Calculated properties

We ran transition-state theory on ωB97M-V//r²SCAN+rVV10 on pivalic acid adsorbed on amorphous Al2O3 surface bearing 7.2 OH groups per nm² (at a gas pressure of 10 Pa, in a 1.11 nm² simulation cell) (remark: not checked against measurements; includes a surface proton's move; one patch of a glass that a learned potential made; the slab has a lower form) and found that its log10 θeq of the intact molecule at 250 °C, neglecting reactions is -0.3. When the reaction CH3* → CH2* + H* on Al-terminated RuAl(100) precovered with 5.6 CH3 per nm² (surface cell area 1.07 nm²) is calculated with rev-vdW-DF2 (remark: this method missed its lab check on clean surfaces' barriers), the reverse reaction barrier with respect to separately adsorbed products is 0.99 eV and the ΔΔE_TS (covered − clean, each vs. gas phase) is 0.12 eV. When the initial uptake of RuO4 after the inhibitor butylphosphonic acid (100 Pa; a layer with a one-molecule gap in each cell wherever it stays) on bare Ru(0001) versus amorphous SiO2 with 4.1 OH per nm² (precursor at 10 Pa) is calculated with transition-state theory on r²SCAN+rVV10 (no better than guessing on published processes) (remark: this method missed its lab check on sticking probabilities; first steps on ideal surfaces, not a film's selectivity; one patch of a glass that a learned potential made; the slab has a lower form; this approach missed its lab check on selectivity; uptake on Ru(0001) is rough), the decadic logarithm of the uptake rate ratio r(Ru(0001))/r(SiO2) at 150 °C is 9.6 and the decadic logarithm of the uptake rate ratio r(Ru(0001))/r(SiO2) at 250 °C is 8.5. We ran optB88-vdW//r²SCAN+rVV10 on aniline adsorbed on Ru(0001) precovered with one monolayer of H in threefold fcc hollows (1.01 nm² supercell) (remark: not checked against measurements) and found that its molecular ΔE_ads (negative for binding) is -0.82 eV.